Simulation summary

GGA-PBEsol gives ordered Ge₀.₇₅Si₀.₂₅ (space group No. 166) an enthalpy of formation of 0.01 eV/atom.
r²SCAN gives LuCuGe (space group No. 186) an enthalpy of formation of -0.72 eV/atom.
HSE06+D3(BJ) gives ordered Zn₀.₅Cd₀.₅N₂F₂ (space group No. 12) an enthalpy of formation of -1.37 eV/atom.
SevenNet-0 (machine-learned potential) gives ZrRuFeSn (space group No. 216) an enthalpy of formation of -0.36 eV/atom.
r²SCAN gives Mg4TaNbN6 (space group C2) an enthalpy of formation of -1.27 eV/atom.
rVV10 gives SnZr₃S₈ (space group No. 12) an enthalpy of formation of -1.37 eV/atom.
PET-OMAD-S (machine-learned potential) predicts that ZnGaPS (space group No. 160) has an enthalpy of formation of -0.60 eV/atom.
HSE gives SnSi4C5 (space group I-4m2) (remark: doubtful: it includes the strain energy of another functional's geometry) an enthalpy of formation of -0.01 eV/atom.